Task: estimate the r²SCAN result for cinnabar-type mercuric selenide(10-10) (t_film = 13.5 Å).
Answer: average nearest-neighbor distance ⟨d_NN⟩ 2.519 Å, slab thickness between the outermost nuclei 12.86 Å and shortest interatomic distance 2.496 Å